- LuSeF (space group Cmcm): SOGGA (remark: doubtful: it includes the strain energy of another functional's geometry) energy relative to the P4/nmm structure 13.91 meV/atom
- CsRb2Ir3Te6 (space group Cm): MACE-MPA-0 (machine-learned potential) volume 30.5 Å³ per atom